| Formula | Symmetry | System | Functional | Remark | Overall ΔE per removed atom [eV] |
|---|---|---|---|---|---|
| fluorinated monoclinic ZrO2(-111) surface at a F coverage of 18.0 nm⁻² | - | reaction Zr* + 4 F* + H2O(g) → Zr vacancy + ZrF3(OH)(g) + HF(g) at a top Zr atom (originally bonded to 6 F; already out on the surface, 6.4 Å from its lattice site), surface: rebuilt, cell area: 1.33 nm² | RPBE//r2SCAN+rVV10 | r2SCAN+rVV10 missed its lab check on which materials etch; the surface has many rebuilt forms, and lower ones may exist; the surface is metastable, as it has a lower form | 1.46 |
| (10-10)-oriented LaCl3 surface | - | reaction La* + 3 Cl* + CF3COOH(g) → La vacancy + LaCl2(CF3COO)(g) + HCl(g) at a top La atom (originally bonded to 8 Cl), periodic surface cell, 1.96 nm² in area | r2SCAN+rVV10 | this method missed its lab check on which materials etch | 4.68 |
| MgO(s) | Fm-3m | etch reaction MgO(s) + 2 HCl(g) + PEt3(g) → MgCl2(PEt3)(g) + H2O(g) | rev-vdW-DF2//r2SCAN+rVV10 | only r2SCAN+rVV10 has a lab check's verdict | 0.13 |
| (001)-oriented SnF4 surface | - | reaction Sn* + 4 F* + 2 Htfac(g) → Sn vacancy + SnF2(tfac)2(g) + 2 HF(g) (tfac = trifluoroacetylacetonate) at a top Sn atom (originally bonded to 6 F), periodic surface cell, 1.65 nm² in area | ωB97M-V//r2SCAN+rVV10 | r2SCAN+rVV10 missed its lab check on which materials etch | 3.33 |
| bulk Ga2O3 | C2/m | etch reaction 1/2 Ga2O3(s) + 3 HCl(g) + en(g) → GaCl3(en)(g) + 1.5 H2O(g) (en = ethylenediamine) | HSE06-D3(BJ)//r2SCAN+rVV10 | only r2SCAN+rVV10 has a lab check's verdict | -1.73 |
| MnCl2(s) | R-3m | etch reaction MnCl2(s) + CH3COOH(g) → MnCl(CH3COO)(g) + HCl(g) | HSE06-D3(BJ)//r2SCAN+rVV10 | only r2SCAN+rVV10 has a lab check's verdict | 2.60 |
| GaF3(s) | R-3c | etch reaction GaF3(s) + 3 Htfac(g) → Ga(tfac)3(g) + 3 HF(g) (tfac = trifluoroacetylacetonate) | RPBE//r2SCAN+rVV10 | only r2SCAN+rVV10 has a lab check's verdict | 0.96 |
| MgF2(110) | - | reaction Mg* + 2 F* + 2 CH3CN(g) → Mg vacancy + MgF2(CH3CN)2(g) at a top Mg atom (originally bonded to 5 F), 1.58 nm² cell | RPBE//r2SCAN+rVV10 | not checked against measurements | 2.98 |
| ZrF4(s) | C2/c | etch reaction ZrF4(s) + 2 CH3CN(g) → ZrF4(CH3CN)2(g) | r2SCAN+rVV10 | - | 1.28 |
| α-AlF3(01-12), six-coordinated site | - | reaction Al* + 3 F* + Al(CH3)3(g) → Al vacancy + AlF2(CH3)(g) + AlF(CH3)2(g) at a top Al atom (originally bonded to 6 F), periodic surface cell, 1.92 nm² in area | r2SCAN+rVV10 | this method missed its lab check on which materials etch | 5.36 |
| bulk Fe2O3 | R-3c | etch reaction 1/2 Fe2O3(s) + 3 HCOOH(g) → Fe(HCOO)3(g) + 1.5 H2O(g) | HSE06-D3(BJ)//r2SCAN+rVV10 | only r2SCAN+rVV10 has a lab check's verdict; the last uptake includes an O atom's return to its site | 0.78 |
| (10-14)-oriented CoCl2 surface | - | reaction Co* + 2 Cl* + 2 N2H4(g) → Co vacancy + CoCl2(N2H4)2(g) at a top Co atom (originally bonded to 5 Cl), periodic surface cell, 1.49 nm² in area | RPBE//r2SCAN+rVV10 | not checked against measurements; another spin state is close in energy; its electronic state is in doubt | -0.85 |
| HfF4(100) with one added HfF4 unit | - | reaction Hf* + 4 F* + 4 HI(g) → HfI4(g) + 4 HF(g) at the added Hf atom (originally bonded to 6 F), 1.52 nm² cell | ωB97M-V//r2SCAN+rVV10 | r2SCAN+rVV10 missed its lab check on which materials etch | 3.53 |
| beta-PbF2 (111) | - | reaction Pb* + 2 F* + SiH4(g) → Pb vacancy + PbHF(g) + SiH3F(g) at a top Pb atom (originally bonded to 7 F), periodic surface cell, 1.35 nm² in area | RPBE//r2SCAN+rVV10 | r2SCAN+rVV10 missed its lab check on which materials etch; may include a rearrangement of the surface; the vacancy's form may be peculiar to r2SCAN+rVV10 | 3.15 |
| ZnCl2(s) | Pna21 | etch reaction ZnCl2(s) + SMe2(g) → ZnCl2(SMe2)(g) | HSE06-D3(BJ)//r2SCAN+rVV10 | only r2SCAN+rVV10 has a lab check's verdict | 0.79 |
| (111)-oriented BaF2 surface | - | reaction Ba* + 2 F* + TMEDA(g) → Ba vacancy + BaF2(TMEDA)(g) (TMEDA = tetramethylethylenediamine) at a top Ba atom (originally bonded to 7 F), periodic surface cell, 1.48 nm² in area | ωB97M-V//r2SCAN+rVV10 | not checked against measurements | 4.92 |
| (111)-oriented CdF2 surface | - | reaction Cd* + 2 F* + NH3(g) → Cd vacancy + CdF2(NH3)(g) at a top Cd atom (originally bonded to 7 F), periodic surface cell, 1.50 nm² in area | rev-vdW-DF2//r2SCAN+rVV10 | not checked against measurements | 3.07 |
| fluorinated rutile SnO2(110), with 9.3 F per nm² | - | reaction Sn* + 4 F* + 4 Si(CH3)3(OCH3)(g) → Sn vacancy + Sn(OCH3)4(g) + 4 SiF(CH3)3(g) at a top Sn atom (originally bonded to 5 O and 1 F), 1.29 nm² cell | ωB97M-V//r2SCAN+rVV10 | r2SCAN+rVV10 missed its lab check on which materials etch; sensitive to the slab's thickness | 5.10 |
| (01-12)-oriented InF3 surface | - | reaction In* + 3 F* + N2H4(g) → In vacancy + InF3(N2H4)(g) at a top In atom (originally bonded to 6 F), periodic surface cell, 1.17 nm² in area | HSE06-D3(BJ)//r2SCAN+rVV10 | not checked against measurements | 3.33 |
| Al2O3(s) | R-3c | etch reaction 1/2 Al2O3(s) + 3 HCl(g) + 2 PEt3(g) → AlCl3(PEt3)2(g) + 1.5 H2O(g) | HSE06-D3(BJ)//r2SCAN+rVV10 | only r2SCAN+rVV10 has a lab check's verdict | -1.07 |